crystal & space group & system & functional & remark & result & experimental value \\
\hline
Li5Nb6O18 & P1 & (012) surface & DFT (r2SCAN) & may be polar & surface energy γ 0.92 J/m² & - \\
TiBi₂O₅ & Pnma & - & DD-r2SCANH with spin-orbit coupling & - & computed E_g 3.92 eV & - \\
tetragonal Fe3B & I-4 & (110) surface & RPBE & - & DFT (RPBE) adsorption energy for H* 0.02 eV; DFT (RPBE) adsorption energy for S* -1.50 eV; DFT-RPBE ΔΔE_ads(H − S) 1.53 eV & - \\
La₃SbS₆ & Cmc2₁ & - & an optimally tuned hybrid (PBE-based) & - & tuned short-range Fock exchange fraction α 24.6 %; spread Ω of the Wannier function used in the optimal tuning 2.57 Å² & - \\
GaCd₂AgO₄ & I-42m & - & hybrid DFT (HSE06) & - & computed smallest direct gap 1.26 eV; computed SOC-corrected band gap 1.06 eV & - \\
Rh₇Nb₃ & C2/m & - & r2SCAN+rVV10 & - & K_0 269 GPa & - \\
In₃Cu (10-2) & P2₁/m & - & DFT (r2SCAN) & - & surface energy γ 0.48 J/m² & - \\
ScBaO₃ & Pm-3m & - & hybrid DFT (HSE06) & - & formation energy per atom -2.77 eV atom⁻¹ & - \\
MoZrSi & Pnma & - & DFT (LDA) & - & formation energy per atom -0.77 eV atom⁻¹ & - \\
HfReSi & P-62m & (10-10) surface & DFT (r2SCAN) & - & surface energy γ 2.99 J/m² & - \\
In₄AsP₃ & Amm2 & - & the study of doping limits (r2SCAN, against HSE06's band edges) & - & n-type Fermi-level limit below E_C -0.98 eV; E_F − E_V at the p-type doping limit -0.47 eV & - \\
SnCoZr (11-21) & P-62m & - & DFT (r2SCAN) & on the ZrCo side of (11−21), with the saddle 0.52 eV below the gas & kinetic barrier to dissociative adsorption of H₂O gas with the r2SCAN meta-GGA 0.00 eV & - \\
Al₂CoMn₂B₂ (010) & Cmmm & slab: large & DFT (r2SCAN) & - & r²SCAN adsorption energy of O 0.503 eV & - \\
BeCd₃Se₄ & I-42m & - & r2SCAN+rVV10 & - & magnetic moment 0.00 μ_B/atom & - \\
ScAu2In & Fm-3m & (331) surface & r2SCAN+rVV10 & - & surface energy γ 1.36 J/m² & - \\
NiPdO2 & R-3m & neutral O vacancy & DFT (r2SCAN) & - & net moment change per monovacancy (ΔM_vac) 0.06 μ_B & - \\
BiLa₃₁ & Pm-3m & compare: elements & RPBE & - & volume calculated with the RPBE functional 38.22 Å³/atom; formation energy computed using the RPBE functional -0.041 eV atom⁻¹ & - \\
PtTe7Se32 & P1 & (101) surface & r2SCAN+rVV10 & - & surface energy γ 0.21 J/m² & - \\
Zn₂Pd₂Sr & I4/mmm & - & r2SCAN+rVV10 & - & formation energy per atom -0.57 eV atom⁻¹ & - \\
C40 NbSi2 & P6222 & (11-21) surface & DFT (r2SCAN) & on (11−21), N next to Nb, H to Nb and Si & r²SCAN barrier height ΔE‡ for dissociating adsorbed NH₃ 1.28 eV; E_FS(NH₃ dissociation, adjacent fragments, r²SCAN) -0.92 eV; DFT-r2SCAN transition-state energy for bond cleavage in NH₃ -0.098 eV & - \\
Chinese purple (BaCuSi₂O₆) & I4₁/acd & neutral vacant O site & DFT (r2SCAN) & - & net moment change per monovacancy (ΔM_vac) 0.00 μ_B & - \\
Sn₂BeMgAs₄ & I-42m & - & r2SCAN+rVV10 & - & volume per atom 24.5 Å³/atom & - \\
Mo₂MgO₄ & I-4m2 & - & DFT (r2SCAN) & - & formation energy per atom -2.10 eV atom⁻¹ & - \\
Ca11Zn(O2)6F12 & P1 & - & DFT (r2SCAN) & - & computed E_g 3.78 eV & - \\
SnAg₄ & P2₁/m & - & r2SCAN+rVV10 & - & modulus of rigidity 29 GPa; E-modulus 80 GPa & - \\
TaAgCs₂Te₄ & Fddd & - & r2SCAN+rVV10 & - & volume per atom 40.4 Å³/atom & - \\
Mn7Si3O14 & P21 & - & DFT (r2SCAN) & - & volume per atom 11.3 Å³/atom & - \\
fcc rhenium & - & - & DFT (r2SCAN) & - & D_calc 20.96 g/cm^3; cohesive energy (E_coh) 7.48 eV atom⁻¹; N(E_F) 0.769 per eV per atom & Re (P63/mmc): density = 21.02 g/cm³ (at STP), cohesive energy = 774 kJ/mol (0 K) \\
Na₂Se₂O₇ & P-1 & start: r²SCAN & GW (G0W0 from r2SCAN) & - & computed E_g 6.80 eV & - \\
Co₈LaSi₅ & I4/mcm & - & DFT (r2SCAN) & - & net transport spin polarization along the majority-spin direction 95 %; minimum plasma frequency over all directions 1.90 eV; plasma frequency maximized over polarization directions 2.28 eV; ρλ product 29.4 10⁻¹⁶ Ω m²; product of bulk resistivity and mean free path along the most favourable axis 26.6 10⁻¹⁶ Ω m²; resistivity scaling figure of merit ρ_0 × λ (worst axis) 37.4 10⁻¹⁶ Ω m² & - \\
ZnC₄O₄N₆H₁₀Cl₂ & P2₁/c & - & HSE06+D3 & - & computed E_g 6.24 eV & - \\
ZrCs₄Te₄ & C2/c & - & DFT (r2SCAN) & - & K_0 12 GPa & - \\